Relaxed structures from a DFT study of these cases:
- atomic B on the Si-terminated NbSi2(10-12) surface; 1.0 B atoms/nm²
- subsurface interstitial B under the Si-terminated NbSi2(10-12) surface; 1.0 B atoms/nm²
- inward diffusion of B at the Si-terminated NbSi2(10-12) surface; 1.0 B atoms/nm²
- outward diffusion of B at the Si-terminated NbSi2(10-12) surface; 1.0 B atoms/nm²
- the transition state for diffusion of B into the Si-terminated NbSi2(10-12) surface; 1.0 B atoms/nm²

They can include metastable forms, forms that only their symmetry keeps from distorting, and reference structures, such as a clean host or a free molecule. Many lattices were held, and may come from another functional. Learned potentials proposed many of the starting structures, and made any amorphous part.

A slab (1 B, 24 Nb and 52 Si atoms), relaxed in rev-vdW-DF2 with the first 24 atoms held:
77
Lattice="9.6135 0 0 0 10.6258 0 0 0 23.9" pbc="T T F"
Si 1.15 6.619 5.537
Si 5.957 6.619 5.537
Si 3.553 10.208 5.5
Si 8.36 10.208 5.5
Si 2.403 2.51 5.987
Si 7.21 2.51 5.987
Si 3.657 5.579 6.362
Si 8.464 5.579 6.362
Nb 1.202 9.098 6.381
Nb 6.008 9.098 6.381
Nb 0 1.47 6.812
Nb 4.807 1.47 6.812
Nb 1.202 4.468 7.243
Nb 6.008 4.468 7.243
Si 3.657 7.987 7.262
Si 8.464 7.987 7.262
Si 2.403 0.43 7.637
Si 7.21 0.43 7.637
Si 3.553 3.358 8.124
Si 8.36 3.358 8.124
Si 1.15 6.947 8.087
Si 5.957 6.947 8.087
Si 0 9.874 8.573
Si 4.807 9.874 8.573
Si 1.259 2.304 8.929
Si 6.055 2.295 8.922
Nb 3.596 5.834 8.978
Nb 8.399 5.83 8.974
Nb 2.39 8.824 9.419
Nb 7.198 8.823 9.411
Nb 3.601 1.208 9.837
Nb 8.405 1.196 9.826
Si 1.238 4.709 9.827
Si 6.059 4.702 9.827
Si 4.807 7.803 10.232
Si 9.593 7.798 10.213
Si 1.125 0.093 10.735
Si 5.953 0.097 10.742
Si 3.541 3.689 10.692
Si 8.362 3.683 10.692
Si 2.375 6.606 11.142
Si 7.171 6.639 11.153
Nb 6.016 2.6 11.528
Nb 1.193 2.574 11.562
Si 3.66 9.694 11.556
Si 8.449 9.695 11.569
Nb 4.806 5.595 11.961
Nb 9.604 5.605 11.971
Si 3.622 1.466 12.427
Si 8.385 1.459 12.42
Nb 1.187 8.555 12.394
Nb 5.983 8.632 12.444
Si 2.367 4.542 12.8
Si 7.213 4.561 12.781
Si 3.539 7.432 13.243
Si 8.339 7.476 13.258
Si 1.163 0.35 13.369
Si 4.817 3.37 13.689
Si 9.576 3.299 13.797
B 6.081 10.61 13.972
Nb 3.574 9.853 14.102
Si 5.986 6.469 14.229
Nb 8.337 9.933 14.16
Si 1.199 6.467 14.28
Nb 2.393 2.337 14.531
Nb 7.155 2.253 14.505
Nb 3.605 5.275 14.926
Nb 8.43 5.313 14.922
Si 4.802 1.18 15.013
Si 1.197 8.904 15.037
Si 6.029 8.831 15.125
Si 0.025 1.325 15.313
Si 1.147 4.412 15.7
Si 6.132 4.459 15.663
Si 3.837 7.718 15.677
Si 8.655 7.745 15.673
Si 4.341 3.045 16.386
